Simulation summary

Ni2AgSn, (100) film, about 9 Å thick ({0001} on the underlying hexagonal axes), with Sb for the outermost Sn by vdW-DF2 -> E_vac − EF 4.48 eV
(11-20)-oriented Co1 Fe2 Ni4 surface (R3m), 4.9 Å film by DFT (r2SCAN) -> E_vac − EF 4.32 eV
(10-11)-oriented O12 Sc6 Ta1 surface (R-3), 11.8 Å film by DFT (PBEsol) -> E_vac − EF 6.65 eV
Cu1 Ge2 Mg2 Ni1, (010)-cut slab, about 12 Å thick ({001} on the underlying tetragonal axes), with In for the outermost Mg by DFT (r2SCAN) -> E_vac − EF 4.42 eV
(110)-oriented Ag1 Y3 Zn2 surface (P4/mmm), 7.5 Å film by r2SCAN+D3(BJ) -> E_vac − EF 3.54 eV
(100)-oriented As2 Cs1 Rh2 surface (I4/mmm), 8.0 Å film by vdW-DF -> E_vac − EF 3.50 eV
(110)-oriented Hf2 Rh3 Ti1 surface (P4/mmm), 8.7 Å film by DFT (r2SCAN) -> E_vac − EF 4.11 eV
(100)-oriented Au1 Cu2 S4 Si1 surface (I-42m), 5.4 Å film by DFT (PBEsol) -> E_vac − EF 5.96 eV